DFT results

PBE+D3 gives SnSi5C6 in P3m1 (-2.4% biaxial strain in the (0001) plane) a volume of 11 Å³ per atom.
DFT-PBE gives hexagonal scandium cobalt silicide ScCo₄Si in No. 187 (lattice fixed to that of YCo₄Si) a net magnetic moment of 0.7 μB per atom.
PET-OMat-S (machine-learned potential) gives rhombohedral cadmium zinc sulfide CdZnS₂ in No. 160 (-1.5% isotropic strain within the (101̄0) plane) a volume of 23 Å³ per atom.
DFT-PBE gives orthorhombic lithium copper sulfide LiCuS₂ in No. 58 (-4.5% isotropic strain within the (010) plane) a computed smallest direct gap of 0.893 eV.